[r2SCAN+rVV10] rhombohedral Pd₃S₄(0001) slab in R3̄m, slab: large: energy of adsorption of OOH using the density functional chosen for this attempt = 4.063 eV